Task: estimate the r²SCAN result for Sc₂AlN₃ in Immm.
Answer: unit-cell edge length a 3.071 angstrom, unit cell dimension b 4.446 angstrom, lattice parameter c 9.208 angstrom, crystal density 4.198 g/cm³, avg. NN distance rNN 2.131 angstrom and shortest N–neighbor distance in the first coordination shell 2.094 angstrom

Task: estimate the PBE+U result for KAuFeF₅ in Imma.
Answer: unit-cell edge length a 5.941 angstrom, unit cell dimension b 7.635 angstrom and lattice parameter c 12.36 angstrom

Task: estimate the GGA-PBEsol result for W₂RuAl₅ in P4/mmm.
Answer: unit-cell edge length a 3.795 angstrom, lattice parameter c 8.173 angstrom, crystal density 8.515 g/cm³, avg. NN distance rNN 2.684 angstrom, shortest Al–neighbor distance in the first coordination shell 2.684 angstrom and distance from aluminum to the furthest atom in its first coordination sphere 2.829 angstrom

Q: What does GGA-PBEsol give for NaLiBa₆N₂ in P6̄m2 (+3% (0001) biaxial strain)?
A: The unit-cell edge length a is 8.504 angstrom, the lattice parameter c is 6.828 angstrom, the crystal density is 3.424 g/cm³, the avg. NN distance rNN is 3.023 angstrom, the shortest Na–neighbor distance in the first coordination shell is 4.266 angstrom and the distance from sodium to the furthest atom in its first coordination sphere is 4.419 angstrom.